First-principles data

formula, case, theory, remark, result
reaction MoCp2Cl2* → MoCpCl2* + (Cp)* on Mo(110) precovered with 6.8 Cl per nm², supercell area of 1.75 nm², optB88-vdW//rev-vdW-DF2, "the same calculation in rev-vdW-DF2 missed its lab check on clean surfaces' barriers; an adsorbed state may be short-lived; the path may rise further; only an estimate, as no saddle converged", activation barrier from the adsorbed reactant 1.37 eV
Hf at the coincidence interface of Mo(110) with Ti-terminated TiN(111), "one solute atom per 0.98 nm², matched at 14:13 surface cells, rotated by 0.8°, TiN strained by 0.2% and -2.7%", r²SCAN, "this method missed its lab check; an idealized interface, with no sites tried inside the TiN", Rice-Wang change in the work of separation per solute atom (negative if embrittling) (solute on the TiN fracture surface) 1.39 eV; change in the work of separation per area (solute on the TiN fracture surface) 0.23 J/m²
additional N atom in a-TaC, "single structural model, most stable position, neighboring tantalum atoms at 1.92, 2.05 and 2.06 Å, no zero-point correction", PBEsol on rescaled r2SCAN geometries, "not checked against measurements; a site's energy may be too low, if the glass itself settled; a most stable site has a host atom moved to another place, and a lower one may have been missed; a learned potential made the glass", "solution energy at the most stable site (per atom, from N2 gas) -2.05 eV"
gas-phase reaction Nb(iPr)Cl4 + e⁻ → iPr⁺ + NbCl4 + 2 e⁻, -, PBE0-D3(BJ)//ωB97X-D3(BJ), not checked against measurements, thermochemical threshold energy at 0 K 8.73 eV